{"compound": "ZnInGaO4", "space_group": "R3m", "system": "As on O's site, ordered model, (1 Ga + 3 Zn)-coordinated O site, neutral, 1 unpaired electron, 1e20 defects/cm³", "method": "PBEsol (partly with r2SCAN force constants) + T-matrix and Boltzmann transport", "remark": "the same calculation in r2SCAN missed its lab check; leaves out scattering by the defect's spin or reorientation; the real, disordered material conducts heat much less well", "average phonon-defect relaxation rate 1/τ at 0.5 THz, force-constant change only [ns⁻¹]": 0.22, "average phonon-defect relaxation rate 1/τ at 1 THz, force-constant change only [ns⁻¹]": 5.7, "average phonon-defect relaxation rate 1/τ at 1.5 THz, force-constant change only [ns⁻¹]": 74, "average phonon-defect relaxation rate 1/τ at 2 THz, force-constant change only [ns⁻¹]": 180, "average phonon-defect relaxation rate 1/τ at 3 THz, force-constant change only [ns⁻¹]": 95, "average phonon-defect relaxation rate 1/τ at 4 THz, force-constant change only [ns⁻¹]": 73}
{"compound": "c-boron phosphide", "system": "interstitial Cl (Cl_{i}), charge +1, no free-carrier scattering, 1e20 defects/cm³", "method": "PBEsol (partly with r2SCAN force constants) + T-matrix and Boltzmann transport", "remark": "the same calculation in r2SCAN missed its lab check on dopants that give free carriers; from a small supercell, whose images affect the defect strongly", "average phonon-defect relaxation rate 1/τ at 1.5 THz, force-constant change only [ns⁻¹]": 0.032, "average phonon-defect relaxation rate 1/τ at 2 THz, force-constant change only [ns⁻¹]": 0.11, "average phonon-defect relaxation rate 1/τ at 3 THz, force-constant change only [ns⁻¹]": 0.65, "average phonon-defect relaxation rate 1/τ at 4 THz, force-constant change only [ns⁻¹]": 3.2, "average phonon-defect relaxation rate 1/τ at 6 THz, force-constant change only [ns⁻¹]": 85, "average phonon-defect relaxation rate 1/τ at 8 THz, force-constant change only [ns⁻¹]": 89}